DFT results

Calculations on CsRh3S5 (C2/m) with DFT (r2SCAN) yield a hole mass 11° off the ab-plane normal of 1.4 m0, an effective mass of holes at 11° to the a-axis of 2.9 m0 and a hole effective mass along b of 2.9 m0.

Calculations on C13H17NO (P2_1) with r2SCAN+rVV10 yield an effective mass of holes at 16° to the a-axis of 5.7 m0, a hole mass 16° off the ab-plane normal of 12 m0 and a hole effective mass along b of 20 m0.

With r2SCAN+U+rVV10, we obtain for CsRbNiCl4 (P21/m) an effective hole mass 7° away from the [101] direction of 2.7 m0 and an effective hole mass 15° away from the [10−1] direction of 8.6 m0.

With DFT (r2SCAN), we obtain for Tl2CaF4 (I4/mmm) an ab-plane hole mass of 2.3 m0 and a c-axis hole effective mass of 3.6 m0.

With DFT (r2SCAN), we obtain for Sc4Hf3O12 (P-1) an effective hole mass 18° away from the [111] direction of 3.2 m0, an effective hole mass 9° away from the [11−1] direction of 4.7 m0 and an effective hole mass 7° away from the [1−10] direction of 5.7 m0.

Calculations on Ag2Ru2O7 (C2/m) with DFT (r2SCAN) yield an effective hole mass 4° away from the [10−1] direction of 1.3 m0, a hole effective mass along b of 3.2 m0 and an effective hole mass 3° away from the [101] direction of 5.1 m0.

Calculations on Rb4IrO5 (I4) with DFT (r2SCAN) yield an ab-plane hole mass of 32 m0 and a c-axis hole effective mass of 15 m0.

With DFT (r2SCAN), we obtain for SrNpO3 (Imma) a hole eff. mass (a direction) of 3.7 m0 and a c-axis hole effective mass of 3.8 m0.